Task: estimate the DFT-r2SCAN result for Fr3OI (10-10) (P63/mmc, No. 194) (14.1 Å film).
Answer: electron affinity (EA) 1.47 eV

Task: estimate the DFT-r2SCAN result for NpOS (100) (P4/nmm, No. 129) (9.4 Å film).
Answer: electron affinity (EA) 4.95 eV

Task: estimate the optB88-vdW result for a sheet of Ta3TeI7 (P63mc) (2 layers) (remark: doubtful).
Answer: electron affinity (EA) 5.23 eV

Task: estimate the r²SCAN+rVV10 result for a sheet of GeSbSe (C2/m) (2 layers).
Answer: electron affinity (EA) 4.31 eV